Formula, Case, Method, Remark, Result
W(110) at a terrace loading of 0.9 Cl/nm², "etch step *WCl + *Cl → WCl2(g) (the W is an adatom, and takes Cl from the terrace), 1.13 nm² cell", rev-vdW-DF2//r²SCAN+rVV10, not checked against measurements; the open-shell product is less sure, ΔE_rxn (to separated products) 6.96 eV; energy change on desorption of the gaseous product 7.06 eV
amorphous InGaZnO4 with 6.9×10¹⁴ OH/cm², "reaction O-H* + Ru(tmm)(CO)3 → O-Ru(CO)3(tmm·H)* (Ru(tmm)(CO)3 = tricarbonyl(trimethylenemethane)ruthenium) at a full inhibitor layer of (dimethylamino)trimethylsilane (bound by SiMe3(NMe2) + H* → SiC3H9* + C2H7N; 3.4 per nm²), less one molecule per cell,, 1.16 nm² cell", HSE06-D3(BJ)//r²SCAN+rVV10, not checked against measurements; one patch of a glass that a learned potential made; the slab has a lower form, ΔE_rxn (separated reactants → adsorbed products) 1.38 eV
surface decomposition of SiCl4* to SiCl3* + Cl* on the Si termination of TaSi2(10-12), -, RPBE//rev-vdW-DF2, not checked against measurements, reaction energy with each species adsorbed separately -0.56 eV
"H-transfer step from adsorbed Mo(C2H5)Br3 to the Mo(110) surface, Mo(C2H5)Br3* → Mo(C2H4)Br3* + H*", -, rev-vdW-DF2, this method puts whole depositions too far uphill, reaction energy with each species adsorbed separately -0.81 eV
reaction HMe-amd* → Me-amd* + H* on Ni/Si-terminated NiSi(111), "HMe-amd: N,N'-dimethylacetamidine, Me-amd: N,N'-dimethylacetamidinate", r²SCAN+rVV10//rev-vdW-DF2, not checked against measurements, reaction energy with each species adsorbed separately -0.37 eV
amorphous TiO2 with 4.1 OH per nm², "reaction O-H* + Ti(NMe2)4 → O-Ti(NMe2)3* + HNMe2 (Ti(NMe2)4 = tetrakis(dimethylamido)titanium) at a full inhibitor layer of bis(dimethylamino)dimethylsilane (bound by SiMe2(NMe2)2 + H* → SiC4H12N* + C2H7N; 2.0 per nm²), less one molecule per cell,, 1.46 nm² cell", HSE06-D3(BJ)//r²SCAN+rVV10, not checked against measurements; one patch of a glass that a learned potential made, ΔE_rxn (separated reactants → adsorbed products) -1.69 eV; reaction energy between isolated reactants and isolated products -1.24 eV
hydroxylated α-Al2O3(0001) surface (15.3 bridging OH nm⁻²), "reaction OH* + aniline → NHPh* + H2O (surface group's replacement), 1.37 nm² cell", r²SCAN+rVV10, not checked against measurements; the product isn't quite the equation's, "energy of the separated products relative to the separated reactants 2.72 eV; ΔE_rxn from the separated reactants to the adsorbed products, prior to desorption 1.39 eV; ΔE_des of the gaseous product 1.33 eV"
the reaction Rh(Me-amd)(CO)2* + O* → Rh(CO)2* + CH3NC(CH3)(O)NCH3* on Rh(111), "Me-amd: N,N'-dimethylacetamidinate", RPBE//rev-vdW-DF2, this method puts whole depositions too far uphill, reaction energy with each species adsorbed separately 1.00 eV